| Crystal | System | Theory | Remark | ΔE_rxn for the ligand-uptake step [eV] |
|---|---|---|---|---|
| surface-fluorinated monoclinic HfO2(-111) (F coverage: 18.3 atoms/nm²) | reaction Hf(NMe2)3* + F* + Ga(NMe2)3(g) → Hf(NMe2)4* + GaF(NMe2)2(g) at a top Hf atom (originally bonded to 6 F; already out on the surface, 6.3 Å from its lattice site), restructured surface, 1.31 nm² supercell | r2SCAN+rVV10 | not checked against measurements; includes a rearrangement of the surface; the surface has many rebuilt forms, and lower ones may exist; the surface is metastable, as it has a lower form | 0.00 |
| fivefold site of GaF3(01-12) | reaction Ga* + F* + Htfac(g) → Ga(tfac)* + HF(g) (tfac = trifluoroacetylacetonate) at a top Ga atom (originally bonded to 5 F), cell area 2.01 nm² | ωB97M-V//r2SCAN+rVV10 | not checked against measurements | -1.26 |